DFT results

compound	system	method	remark	result
vacant N site near the interface of SiO₂ on both polar faces of GaN	3.2 Å into the GaN from interface 2, the N face, (000-1), of GaN against SiO2, at a site bonded to 4 Ga	HISS	one site in one model; not converged with the cell's size; the same calculation in HSE06 missed its lab check	transition level above valence band of GaN (+3/+1) 1.22 eV
gallium vacancy near the heterointerface of pseudomorphic Al₀.₂₅Ga₀.₇₅N grown on GaN(0001)	1.0 Å into the GaN from interface 1, the Ga face, (0001), of GaN against Al0.25Ga0.75N, at a site bonded to 4 N	HSE06	one site in one model; this method missed its lab check	transition level above valence band of GaN (0/-1) 1.38 eV; transition level below conduction band of GaN (0/-1) 1.83 eV; transition level above valence band of Al0.25Ga0.75N (0/-1) 1.60 eV; transition level below conduction band of Al0.25Ga0.75N (0/-1) 2.11 eV; transition level above valence band of GaN (-1/-2) 1.81 eV; transition level below conduction band of GaN (-1/-2) 1.40 eV
interstitial O near the interface of HfO2 on GaN(0001)	0.3 Å into the GaN from interface 1, the Ga face, (0001), of GaN against HfO2, bonded to 1 Ga + 1 N at charge 0, bonded to 1 Ga + 2 Hf at charge -2	r2SCAN	one site in one model; a metastable level in HSE06; the defect moves or rebonds away from this site; its depth differs with its charge; the same calculation in HSE06 missed its lab check	transition level above valence band of GaN (0/-1) 0.98 eV; transition level above valence band of GaN (-1/-2) 0.10 eV
carbon on the nitrogen site near the Al₂O₃/GaN(0001) interface	1.5 Å into the GaN from interface 1, the Ga face, (0001), of GaN against Al2O3	r2SCAN	one site in one model; one charge is only metastable; includes a wider rearrangement of the stack; its depth differs with its charge; the same calculation in HSE06 missed its lab check	transition level above valence band of GaN (+4/+3) -0.47 eV
gallium vacancy near the interface of Al₂SiO₅ with the (0001) surface of GaN	0.8 Å into the GaN from interface 1, the Ga face, (0001), of GaN against Al2SiO5, at a site bonded to 3 N + 1 O	TASK	one site in one model; a metastable level in HSE06; the defect moves or rebonds away from this site; includes a wider rearrangement of the stack; not converged with the cell's size; the same calculation in HSE06 missed its lab check	transition level above valence band of GaN (+3/+2) 0.93 eV; transition level above valence band of GaN (+2/+1) 1.10 eV
a Si dangling bond (backed by three N) with As in place of the Si near the interface of Si3N4 on the polar faces of GaN	5.1 Å into the amorphous Si3N4 from interface 2, the N face, (000-1), of GaN against Si3N4	HSE06	one site in one model; one charge is only metastable; this method missed its lab check	transition level above valence band of GaN (-1/-2) 3.31 eV
gallium vacancy near the heterointerface of pseudomorphic Al₀.₅Ga₀.₅N grown on GaN(0001)	1.6 Å into the Al0.5Ga0.5N from interface 1, the Ga face, (0001), of GaN against Al0.5Ga0.5N, at a site bonded to 4 N	HISS	one site in one model; the same calculation in HSE06 missed its lab check	transition level above valence band of GaN (0/-1) 1.68 eV; transition level above valence band of GaN (-1/-2) 2.18 eV; transition level above valence band of GaN (-2/-3) 2.66 eV